Simulation summary

We ran r2SCAN meta-GGA on InAl(BO3)2 (R32) and found that its computed least direct gap is 4.75 eV.
When the SbO₅P (1 1 0) surface (C2/c) is calculated with r2SCAN+rVV10, the surface energy is 1.18 J/m2.
We ran r2SCAN meta-GGA on Ta4B3 (Cm) and found that its formation energy is -0.72 eV/atom.
We ran r2SCAN+U+rVV10 on TiAsO₃ (P1̄) (remark: the magnetic order is undecided) and found that its magnetic moment is 0.20 μB/atom.
We ran r2SCAN meta-GGA on VMg₃O₄ (P2/c) and found that its density is 4.14 g/cm³, its energy above competing phases is 10 meV/atom and its cohesive energy is 5.43 eV/atom.
When Nb6MnPd (Pm-3) is calculated with r2SCAN meta-GGA, the volume is 17.2 Å³/atom.
When CuP (P-1) (no spin) is calculated with r2SCAN+rVV10, the formation energy is -0.03 eV/atom.
When SnFeNiMgSe₄ (P6₃mc) is calculated with r2SCAN+rVV10 (remark: the magnetic order is undecided), the largest atomic moment is 3.38 μB, the magnetisation is 0.15 T, the size of the spin polarisation at Fermi level is 55 % and the lead of parallel spins over the best other order is -104 meV per magnetic atom.
We ran r2SCAN meta-GGA on SnInCuGeAs₄ (Pc) and found that its magnetic moment is 0.00 μB/atom.
When SnMg₄O₅ (I4) is calculated with r2SCAN+rVV10, the formation energy is -2.48 eV/atom.
When Be₂Ni (P4/mmm) is calculated with r2SCAN meta-GGA, the shear modulus is 126 GPa and the Young's modulus is 303 GPa.
We ran HSE06 hybrid DFT on In₂CuLiTe₄ (P222₁) and found that its computed least direct gap is 1.53 eV and its computed band gap with spin-orbit coupling is 1.28 eV.
When TbTiTaN4 (Pnma) is calculated with r2SCAN+rVV10 (remark: 4f moments left out), the magnetic moment is 0.00 μB/atom.
We ran DFT (PBEsol) on CrTiAs (P6̄2m) and found that its magnetic moment is 0.00 μB/atom.
We ran spin-polarised G0W0@HSE06 (with r2SCAN+U's spin-orbit coupling added) on iron orthogermanate (Fd3̄m) (start: HSE06) and found that its band gap by G0W0 from HSE06 with spin-orbit coupling is 2.55 eV, its splitting of the conduction edge between the spins by G0W0 from HSE06 with spin-orbit coupling is 0.00 eV and its margin from the conduction edge up to the lowest empty d level by G0W0 from HSE06 with spin-orbit coupling is 1.33 eV.
We ran r2SCAN+U on Ru2VO4F2 (Cmmm) and found that its density is 5.98 g/cm³, its energy above competing phases is 104 meV/atom and its states at Fermi level is 0.26 per eV per atom.
We ran r2SCAN+DMFT at 600 K with a fixed double counting, paramagnetic on W3Mn2C (P4132) (double counting: fixed, bands: r2scan, kelvin: 600) and found that its paramagnet's gap by DMFT is 0.0 eV, its lasting local moment by DMFT is 1.27 μB and its instantaneous local moment by DMFT is 2.43 μB.
We ran r2SCAN+U on HfNi₂O₅ (P2₁/c) and found that its density is 7.36 g/cm³, its energy above competing phases is 181 meV/atom and its states at Fermi level is 0.12 per eV per atom.
We ran derived from DFT (r2SCAN) on Cu₂TbAg₆K₅F₃₂ (P2) (start: r²SCAN) (remark: 4f levels left out) and found that its band gap of the r2SCAN run from which G0W0 starts is 1.86 eV.
We ran r2SCAN meta-GGA on Hf₂Se₃ (Fddd) and found that its volume is 22.5 Å³/atom.
When FeLa₂S₄ (P1̄) is calculated with r2SCAN+rVV10, the largest atomic moment is 3.17 μB, the magnetisation is 0.00 T and the lead of parallel spins over the best other order is -25 meV per magnetic atom.
We ran r2SCAN meta-GGA on Ag₂CuHf (P4) and found that its magnetic moment is 0.01 μB/atom.
When Li₂MnC₂O₈ (P1̄) is calculated with r2SCANh, the computed least direct gap is 2.35 eV and the density is 2.85 g/cm³.
When VMg₂O₃ (P3̄m1) is calculated with r2SCAN+U, the magnetic moment is 0.00 μB/atom.
We ran r2SCAN meta-GGA on Ga₂BeGeN₄ (Pmn2₁) and found that its computed least direct gap is 3.15 eV.
We ran r2SCAN+rVV10 on manganese sulfide (R3̄m) and found that its bulk modulus is 33 GPa. In experiments on MnS (alabandite, Fm-3m), the bulk modulus is 72 GPa (powder, isothermal, static compression).
When AlZnMn₆Nb₄ (P3̄m1) is calculated with r2SCAN meta-GGA, the bulk modulus is 113 GPa.
We ran r2SCAN+U on cobalt(II) oxide (P4₂/mnm) and found that its computed band gap is 1.20 eV.
When BaY2WTe6 (P21/m) is calculated with r2SCAN meta-GGA, the volume is 36.7 Å³/atom.
When ZnNi₇Mn₄ (P4/mmm) is calculated with r2SCAN meta-GGA, the formation energy is -0.23 eV/atom.
When Ga₄FeCu₃O₉ (P6̄m2) is calculated with r2SCAN+U, the gain of the lowest order found, collinear or not, over the try's own is 24.8 meV per magnetic atom, the gain of a non-collinear order with the crystal held is 31.0 meV per magnetic atom, the angle between the nearest spins that lie on no one line is 120 °, the gain of a non-collinear order over the lowest collinear one is 24.8 meV per magnetic atom, the gain of a non-coplanar order over the lowest flat or collinear one is 0.0 meV per magnetic atom and the lead of the lowest order, collinear or not, over parallel spins is 433 meV per magnetic atom.
We ran r2SCAN meta-GGA on Ti2GaGe2 (P4/mbm) and found that its density is 6.40 g/cm³, its cohesive energy is 4.31 eV/atom and its states at Fermi level is 0.551 per eV per atom.